| crystal | symmetry | functional | result |
|---|---|---|---|
| Co2NiIr3 | Cmmm | r2SCAN | d_NN(Ni–Ir) 2.57 angstrom; d_NN(Co–Ir) 2.58 angstrom |
| FeAs2O7 | No. 5 | r²SCAN+U | d_NN(As–O) 1.66 angstrom; d_NN(Fe–O) 1.92 angstrom |